First-principles data

Compound & System & Method & Remark & E$_b$,p (classical, CC diagram, q = +1 before capture) [eV] & Hole capture barrier from Marcus theory (initial charge state +1) [eV] \\
\hline
low quartz (SiO$_2$) & C–As complex ($\mathrm{C_{O}}$–$\mathrm{As_{Si}}$), total spin moment of 1 μB in the +2 charge state and 0 μB in the +1 charge state & r²SCAN & it has rearranged away from the named sites; the same atoms are lower as another defect; such barriers missed their lab check, and real ones can be far lower & 0.16 & 0.17 \\